Calculated properties

Crystal  Case  Theory  Remark  Result
reaction Ir(EtCp)(CO)2* → Ir(CO)2* + (EtCp)* on Ir(111) precovered with 1.9 (EtCp) per nm²  slab area 1.61 × 10⁻¹⁴ cm² per cell  harmonic transition-state theory on optB88-vdW//rev-vdW-DF2  the same calculation in rev-vdW-DF2 missed its lab check on clean surfaces' barriers; an adsorbate's ring lies on the surface, and has nearly left its metal; the barrier may be too high, as the path starts above the reactants' lowest state; may be too fast, as any rise to the separated fragments isn't counted  log10 of the forward rate constant in s⁻¹ (200 °C) 5.6; log10 of the forward rate constant in s⁻¹ (300 °C) 7.0; log10 of the forward rate constant in s⁻¹ (400 °C) 7.9
RhH(PF3)4(ads) → Rh(PF3)4(ads) + H(ads) on Rh(111) at a CO precoverage of 5.7 nm⁻²  slab area 1.57 × 10⁻¹⁴ cm² per cell  harmonic transition-state theory on rev-vdW-DF2  this method missed its lab check on clean surfaces' barriers; may be too fast, as any rise to the separated fragments isn't counted  log10 of the forward rate constant in s⁻¹ (200 °C) 10.7; log10 of the forward rate constant in s⁻¹ (300 °C) 11.0; log10 of the forward rate constant in s⁻¹ (400 °C) 11.3
decomposition of surface-bound (CH3)3CNH2 to surface-bound (CH3)3CNH and H on Mo(110) with 10.7 coadsorbed O atoms per nm²  slab area 1.12 × 10⁻¹⁴ cm² per cell  harmonic transition-state theory on r²SCAN+rVV10//rev-vdW-DF2  the same calculation in rev-vdW-DF2 missed its lab check on clean surfaces' barriers; the layer has a lower arrangement that the search missed; the barrier may be too high, as the path starts above the reactants' lowest state; the layer rearranges into a higher form than its reference, and a lower one may exist; may be too fast, as any rise to the separated fragments isn't counted  log10 of the forward rate constant in s⁻¹ (200 °C) 0.0; log10 of the forward rate constant in s⁻¹ (300 °C) 2.2; log10 of the forward rate constant in s⁻¹ (400 °C) 3.9
reaction Co(iPr-amd)2* → Co(CH3CH(CH2)NC(CH3)NCH(CH3)CH3)(iPr-amd)* + H* on Co/Si-terminated CoSi(100) precovered with 20.5 Co per nm²  1.56 nm² cell, iPr-amd: N,N'-diisopropylacetamidinate  harmonic transition-state theory on optB88-vdW//rev-vdW-DF2  the same calculation in rev-vdW-DF2 missed its lab check on clean surfaces' barriers; may be too fast, as any rise to the separated fragments isn't counted  log10 of the forward rate constant in s⁻¹ (200 °C) 6.2; log10 of the forward rate constant in s⁻¹ (300 °C) 7.3; log10 of the forward rate constant in s⁻¹ (400 °C) 8.1; log10 of the reaction probability per collision from the gas (300 °C) 0.0